FeCr₅ (Cmmm) | PBEsol (remark: without LO-TO splitting) | maximum zone-center phonon frequency (no LO-TO splitting) 324 1/cm
GaCu₃ (Fm-3m) | HSE06 | formation energy from the elements -0.12 eV per atom
PdNb₃Ta₂ (Cmmm) | optB88-vdW | density of electronic states g(E) within roughly 0.2 eV on either side of the Fermi level 0.926 states/eV per atom
Ga₅AlCu₂Ni₂Ir₂ (I4mm), at p = 8 GPa | PBEsol | density of electronic states g(E) within roughly 0.4 eV on either side of the Fermi level 0.292 states/eV per atom